Simulation summary

DFT-PBE run on YAl3O6 in C2/m, +1.5% biaxial strain in the (001) plane, other dimensions held finished: E_strained − E_unstrained = 5.869 meV per atom, mean in-plane normal stress in the tension-positive convention = 5.596 GPa
DFT-PBE run on marcasite-type iron diselenide, uniaxial [010] strain of +2.4% (remark: doubtful) finished: E_strained − E_unstrained = 7.712 meV per atom, uniaxial stress (tension positive) = 6.088 GPa
PBE+D3(BJ) run on Ga4TeSe2S in P3m1, -1.5% biaxial strain in the (0001) plane finished: E_strained − E_unstrained = 4.071 meV per atom, mean in-plane normal stress in the tension-positive convention = -1.683 GPa
SevenNet-l3i5 (machine-learned potential) run on AgMg in R-3m, rhombohedral, -1.5% isotropic strain within the (0001) plane finished: E_strained − E_unstrained = 2.152 meV per atom, mean in-plane normal stress in the tension-positive convention = -1.251 GPa
DFT-PBE run on In3Ru in P4_2/mnm, tetragonal, uniaxial [110] strain of -1.5% finished: E_strained − E_unstrained = 2.102 meV per atom, uniaxial stress (tension positive) = -1.917 GPa
DFT (LDA) run on CdH2O2 in P-3m1, +1.5% uniaxial strain along [11-20] finished: E_strained − E_unstrained = 0.573 meV per atom, uniaxial stress (tension positive) = 1.312 GPa
DFT-PBEsol run on ordered Hg0.5Zn0.5S in R3m, rhombohedral, -1.6% isotropic strain within the (11-20) plane finished: E_strained − E_unstrained = 3.928 meV per atom, mean in-plane normal stress in the tension-positive convention = -1.711 GPa
DFT-r2SCAN run on ordered InP0.5As0.5 in P-4m2, tetragonal, uniaxial ε_[001] = +4.5%, ε⊥ = 0 finished: E_strained − E_unstrained = 14.59 meV per atom, uniaxial stress (tension positive) = 3.882 GPa
MACE-MPA-0 (machine-learned potential) run on TaNb2VO8 in P2/m, monoclinic, -1.5% isotropic strain within the (100) plane finished: E_strained − E_unstrained = 3.084 meV per atom, mean in-plane normal stress in the tension-positive convention = -2.690 GPa
MACE-MPA-0 (machine-learned potential) run on SrCaRu2O6 in I-42m, -2.4% biaxial strain in the (001) plane finished: E_strained − E_unstrained = 7.751 meV per atom, mean in-plane normal stress in the tension-positive convention = -4.463 GPa
PET-OMat-S (machine-learned potential) run on FePt3Ni2 in P2/m, +1.6% biaxial strain in the (001) plane finished: E_strained − E_unstrained = 4.398 meV per atom, mean in-plane normal stress in the tension-positive convention = 2.889 GPa
MACE-MPA-0 (machine-learned potential) run on ordered In0.75Ga0.25P0.25Sb0.75 in Pmm2, orthorhombic, +2.25% isotropic strain within the (001) plane finished: E_strained − E_unstrained = 5.366 meV per atom, mean in-plane normal stress in the tension-positive convention = 1.179 GPa
EAM (force field) run on Cu3NiPt2 in P-3m1, trigonal, (0001) plane strained biaxially by +2%, remaining dimensions unchanged finished: E_strained − E_unstrained = 10.63 meV per atom, mean in-plane normal stress in the tension-positive convention = 6.490 GPa
MACE-MPA-0 (machine-learned potential) run on PdFeMn in I4mm, tetragonal, [001], [100] shear strain component = +2.4% (remark: doubtful: it relaxed to a cell whose proportions differ from the given one's by over 8%) finished: E_strained − E_unstrained = 2.233 meV per atom, shearing stress (τ) = 2.157 GPa
DFT-PBEsol run on α-cristobalite silicon dioxide, uniaxial [110] strain of +2% finished: E_strained − E_unstrained = 0.909 meV per atom, uniaxial stress (tension positive) = 1.140 GPa
PET-OMat-S (machine-learned potential) run on layered perovskite Sr2MoO4 in I4/mmm, +2.4% uniaxial strain along [100] finished: E_strained − E_unstrained = 0.838 meV per atom, uniaxial stress (tension positive) = 1.209 GPa